[DFT (LDA)] NaCl-type mercury monoxide (remark: doubtful: it includes the strain energy of another functional's geometry): structural energy difference relative to the Pnma form = 121.8 meV atom⁻¹
[MACE-MPA-0 (machine-learned potential)] WP in I41md: structural energy difference relative to the Pnma form = 37.05 meV atom⁻¹
[DFT (r2SCAN)] hafnium monosilicide in F-43m: structural energy difference relative to the Pnma form = 1322 meV atom⁻¹
[hybrid DFT (HSE06)] CaCd in Fd-3m (remark: doubtful: it includes the strain energy of another functional's geometry): structural energy difference relative to the Pnma form = 84.65 meV atom⁻¹
[DFT (LDA)] corrosive sublimate in P-3m1 (remark: doubtful: it includes the strain energy of another functional's geometry): structural energy difference relative to the Pnma form = -51.26 meV atom⁻¹
[vdW-DF-cx] oxygen difluoride in P4_2/mnm: structural energy difference relative to the Pnma form = 482.7 meV atom⁻¹
[WC] FeAl in R-3m (remark: not the ground state; doubtful: it includes the strain energy of another functional's geometry): structural energy difference relative to the Pnma form = 118.7 meV atom⁻¹
[r2SCAN+D3(BJ)] carbon dioxide in Pnma, started as Pna21: structural energy difference relative to the Pnma form = 0.00 meV atom⁻¹
[AM05] Ni2Ge in P-62m (remark: doubtful: it includes the strain energy of another functional's geometry): structural energy difference relative to the Pnma form = 9.54 meV atom⁻¹
[DFT (LDA)] LuFeSi in Cmcm (remark: doubtful: it includes the strain energy of another functional's geometry): structural energy difference relative to the Pnma form = 69.86 meV atom⁻¹
[optPBE-vdW] ZrMoSi in P-62m (remark: doubtful: it includes the strain energy of another functional's geometry): structural energy difference relative to the Pnma form = 80.80 meV atom⁻¹
[PET-MAD-S 1.6 (machine-learned potential)] CsCl-type IrGa: structural energy difference relative to the Pnma form = -88.46 meV atom⁻¹
[hybrid DFT (HSE06)] USb2 in Pa-3 (remark: doubtful: it includes the strain energy of another functional's geometry): structural energy difference relative to the Pnma form = 511.8 meV atom⁻¹
[PBEsol+SOC] MoCoSi in F-43m (remark: doubtful: it includes the strain energy of another functional's geometry): structural energy difference relative to the Pnma form = 301.3 meV atom⁻¹
[LDA (VWN)] VS in F-43m (remark: doubtful: it includes the strain energy of another functional's geometry): structural energy difference relative to the Pnma form = 584.9 meV atom⁻¹
[WC] LaAu in Pm-3m (remark: doubtful: it includes the strain energy of another functional's geometry): structural energy difference relative to the Pnma form = 57.02 meV atom⁻¹
[WC] CsPbI3 in Cmcm (remark: doubtful: it includes the strain energy of another functional's geometry): structural energy difference relative to the Pnma form = 12.94 meV atom⁻¹
[SCAN+rVV10] ZrAuSn in P63/mmc (remark: doubtful: it includes the strain energy of another functional's geometry): structural energy difference relative to the Pnma form = 32.81 meV atom⁻¹
[DFT (LDA)] hafnium(IV) selenide in Pa-3: structural energy difference relative to the Pnma form = 127.0 meV atom⁻¹
[RPA@r2SCAN] delta-tungsten mononitride in P-6m2: structural energy difference relative to the Pnma form = 133.0 meV atom⁻¹
[DFT (r2SCAN)] zirconium monogermanide in F-43m: structural energy difference relative to the Pnma form = 994.4 meV atom⁻¹
[DFT (LDA)] TaCo in R-3m (remark: doubtful: it includes the strain energy of another functional's geometry): structural energy difference relative to the Pnma form = 520.2 meV atom⁻¹
[DFT-PBEsol] caesium lead bromide in R-3c: structural energy difference relative to the Pnma form = 10.43 meV atom⁻¹
[CHGNet 0.3.0 (machine-learned potential)] Np in Im-3m: structural energy difference relative to the Pnma form = 285.6 meV atom⁻¹